Q: What does HSE06 ΔSCF on r2SCAN+rVV10 geometries give for an Al atom (bonded to 2 C, and to F of the surface) of intact adsorbed AlEt3 on F-terminated amorphous Al$_{2}$O$_{3}$ (7.2 F nm⁻²) (surface coverage 0.90 nm⁻²) (remark: not checked against measurements; one small patch, and a learned potential made the glass; the surface is metastable, as it has a lower form; partly dissociated, with a bond stretched by over 18%; a bond of the surface opens)?
A: The Al 2p3/2 BE shift vs. Al bonded to 3 C in AlEt3(g) is 1.53 eV.